Simulation summary

transition-state theory on optB88-vdW//r2SCAN+rVV10 run on amorphous Al₂O₃ with 7.2 OH per 100 Å² of surface, reaction [C6H5N]H* + MoO2(acac)2 → [C6H5N]MoO2(acac)* + Hacac (MoO2(acac)2 = bis(acetylacetonato)dioxomolybdenum) at a full inhibitor layer of aniline (bound by aniline + OH* → C6H6N* + H2O; 4.5 per nm²), in-plane cell area 1.11 nm², pressure of the gas 10 Pa (remark: not checked against measurements; from a constrained structure, not a true saddle; one patch of a glass that a learned potential made; the slab has a lower form; with estimated vibrations) finished: base-10 logarithm of the reactive sticking coefficient, 250 °C = -44.5